Calculated properties

B1 magnesia, B on the Mg site (BMg), q = +1 / r2SCAN / mean QTAIM charge q(O) of 3 atoms 1.4 Å from the centre of the defect -1.67 e / mean QTAIM charge q(Mg) of 3 atoms 2.4 Å from the centre of the defect 1.66 e / QTAIM charge of a single O atom 2.7 Å away from the defect centre -1.66 e / mean QTAIM charge q(O) of 3 atoms 2.9 Å from the centre of the defect -1.64 e / mean QTAIM charge q(Mg) of 5 atoms 3.1 Å from the centre of the defect 1.67 e / mean QTAIM charge q(Mg) of 2 atoms 3.9 Å from the centre of the defect 1.67 e
hydrogen interstitial (H_i) in a-In-Ga-Zn-O with In:Ga:Zn = 1:3:2, sample #4, 168 atoms / DD-PBE0 (remark: a learned potential made the glass; not checked against measurements) / (+1/-1) CTL below the CBM (minimum-energy site for each charge, hydridic H only at -1) -0.13 eV / E_C − ε(+1/-1) with each charge state at its lowest-energy site 0.23 eV
reaction Cu(dmap)2* → Cu(CH3N(CH3)CH2C(CH3)O)(dmap)* + H* on Al-terminated θ-CuAl2(001) precovered with 21.9 Cu per nm², 1.83 nm² cell, dmap: 1-dimethylamino-2-propoxide / r2SCAN+rVV10//rev-vdW-DF2 (remark: the same calculation in rev-vdW-DF2 missed its lab check on clean surfaces' barriers; the layer has a lower arrangement that the search missed; the barrier may be far too high, as the path may not begin at the reactant's lowest pose; the surface itself rearranges; the layer rearranges into a lower form than its reference; the layer is metastable) / apparent activation barrier, referenced to the gas-phase reactant -3.41 eV
O vacancy near the a-HfO2/monolayer-WS2 interface, 1.1 Å into the amorphous HfO2 from interface 1, total charge +2, reaction: H in the O vacancy + H on a nearby anion → the vacancy + H2 / HISS (remark: one path at one site in one model; may include a change elsewhere in the stack; the reactants have a lower arrangement; not checked against measurements) / activation barrier in the forward direction 1.25 eV / reaction energy (negative = exothermic) -0.02 eV
rs-MgO (16-f.u. supercell, 2 Mg replaced with Be), one quasi-random cell, (111) film at 0% biaxial strain, space group Cm, pseudocubic axes a ≤ b ≤ c / LDA (remark: the same calculation in r2SCAN+rVV10 missed its lab check; r2SCAN+rVV10 missed a lab check of how strain shifts anatase's soft mode) / soft-mode frequency ω_s in the a direction 449 cm^-1 / ω_soft (E ∥ b) 449 cm^-1 / soft-mode wavenumber along c 403 cm^-1 / soft-mode fraction of the ionic dielectric tensor component ε_ion,aa 0.10 / fractional soft-mode contribution to ε_ion along b 0.10 / fractional soft-mode contribution to ε_ion along c 0.19
gaseous NiOI⁻, triplet, anion of: iodooxonickel / ωB97X-D3(BJ) / d(Ni–O) 1.647 angstrom / d(Ni–I) 2.489 angstrom / angle I-Ni-O 180 degrees
wurtzite AlN (space group P63mc), C on Al's site, in its lowest form at each charge / r2SCAN (remark: not checked against measurements) / relaxation volume of the defect with charge 0 -6.2 Å^3 / slope of the defect formation energy versus biaxial strain in the (001) plane (tensile positive) for charge state 0 59 meV/% / rate of change of the formation energy with uniaxial-stress tensile strain along [100], q = 0, lowest value over orientations -23 meV/% / dE_f/dε for uniaxial stress ∥ [100] (ε > 0 in tension, q = 0, max. over orientations) 109 meV/%
interstitial Be in amorphous SiO2, charge state +1, ground-state site in each structural model, averaged over models / r2SCAN (remark: this method missed its lab check; a learned potential made the glass; charge or spin leaves the guest in some cells) / shortest interatomic distance from Be 1.45 angstrom